At the r2SCAN+rVV10 level, rhombohedral PtSe2 (0001) [R-3m] (Se termination above Pt, from the bulk band edges) shows an electron affinity of 4.9 eV.
At the r2SCAN+rVV10 with HSE06 band edges level, Rb(Tl) in monoclinic Tl2Rb3I5 [C2/m] (Δμ at the growth limit of lowest defect ΔHf) shows a defect formation enthalpy with the Fermi energy at midgap of 0.00 eV.
At the r2SCAN level, the (10-10) surface of NiAs-type AlAs [P63/mmc] (ending in half a plane of Al over As) shows a WF of 4.6 eV.
According to HSE06, V(O) in tetragonal YBiP2O8 [I-4m2] (Wyckoff position 8i (0.32, 0, 0.1)) (remark: further charges may be stable) has a transition level (+2/0) above Ev of 2.90 eV, a transition level (+2/0) below Ec of 3.34 eV, an acceptor level (0/−1) above Ev of 4.99 eV, an acceptor level (0/−1) below Ec of 1.26 eV, a double acceptor level (−1/−2) above Ev of 5.29 eV and a double acceptor level (−1/−2) below Ec of 0.95 eV.
At the r2SCAN with HSE06 band edges level, Nd(K) in scheelite-type KIO4 (atomic chemical potentials pinned by the products of host decomposition) (remark: further charges may be stable) shows an E_form at the VBM (q = +2) of -3.95 eV.
According to HSE06, cubic Zn4RhSc (110) [F-43m] (2 Zn termination above ScRhZn2, from the bulk band edges) has an electron affinity of 3.1 eV.
According to r2SCAN with HSE06 band edges, V(N) in monoclinic Ca2Ba3Si2N6 [C2/c] (Wyckoff position 8f (0.06, 0.45, 0.37), at the chemical potential limit most favorable to the defect) has a defect formation enthalpy with the Fermi energy at midgap of 0.65 eV.
At the r2SCAN+rVV10 with HSE06 band edges level, N(Se) in orthorhombic NbCu2KSe4 [Ama2] (Wyckoff position 4b at (0.25, 0.5, 0.5)) shows a no. of unpaired electrons for defect charge +1 of 2, a no. of unpaired electrons for defect charge 0 of 1 and a no. of unpaired electrons for defect charge -1 of 0.00.
According to r2SCAN, tetragonal Fe8Ba6S15 (101) [I4/m] (a half-occupied layer of S termination above Fe) has an E_surf of 0.6 J m-2.
According to r2SCAN, rhombohedral GdBaO2 (0001) [R-3m] (a half-occupied layer of Ba termination above O) has a Δz of surface Ba (positive away from the slab center) of -0.14 Å.
According to HSE06, V(Zr) in rhombohedral ZrY2CaO6 [R3] has a transition level (+4/+3) above Ev of 0.80 eV, a transition level (+4/+3) below Ec of 5.43 eV, a triple donor level (+3/+2) above Ev of 1.06 eV, a triple donor level (+3/+2) below Ec of 5.17 eV, a transition level (0/−2) above Ev of 1.78 eV and a transition level (0/−2) below Ec of 4.45 eV.
At the HSE06 level, the (01-12) surface of LaFeN2 [P3121] (ending in N over N and FeN, from the bulk band edges) shows an electron affinity of 2.4 eV.